PBEsol gives the band of the Hf-O stretch of O bonded to Hf and Zn (mixed with the Zn-O stretch of O bonded to Hf and Zn; Si-O stretch of OH bonded to Si; one mode per cell) at the reacting site after the step Zn-O-H* + HfCl4 → Zn-O-HfCl3* + HCl (earlier: ZnMe2 binds at O-H and loses Me as CH4, then H2O replaces the grafted group's Me with OH, releasing CH4) on α-cristobalite SiO2(101) with 4.9 single silanols per nm² (1.6 nm² cell) (remark: such values missed their lab check in r2SCAN+rVV10; the product may have lower forms) a harmonic wavenumber of 918 cm-1.